DFT results

Q: What does DD-r2SCANH give for InGaAl2N4 (I-4) (under biaxial strain of -1.5% in the (001) plane)?
A: The calculated smallest direct gap is 3.867 eV.